Calculated properties

CoWO3(SeO4) (P-1) | r2SCAN+U+rVV10 | largest atomic magnetic moment 2.50 Bohr magnetons | magnetisation μ0M 0.00 T | energy by which FM order is favored over the best competing order -2 meV per magnetic atom
Ca1 Cu3 Ni2 O12 W2 (Pn-3) | r²SCAN | formation energy -1.8 eV/atom
Au2 Hf2 O5 (C2/m) | PET-MAD, harmonic, on a structure that the potential relaxed and DFT didn't | MLIP-predicted lowest ω_opt(Γ) (< 0 if imaginary) 4 1/cm | highest zone-centre mode wavenumber from an ML force field neglecting LO/TO splitting 800 1/cm | lowest vibrational wavenumber among modes that double the unit cell (machine-learned force field, negative when imaginary) -7 1/cm | MLIP minimum phonon frequency ω_min (negative if imaginary, otherwise 0) -9 1/cm | highest phonon frequency from a machine-learned interatomic potential 801 1/cm
Ir1 S4 Sn1 (Pm) | r2SCAN+rVV10 | magnetic moment 0.0 Bohr magnetons per atom
Co2 Fe1 Mn2 (R-3m) | r²SCAN | mean atomic volume 12 A^3/atom
ScFeGa3 (Pm-3m), (210) surface | r²SCAN | surface energy γ 1.4 J/m^2
Fe2TaSn (Fm-3m) | r²SCAN | mean atomic volume 15 A^3/atom
In1 O3 Ti1 (Pbca) | r2SCAN+U | formation energy -2.6 eV/atom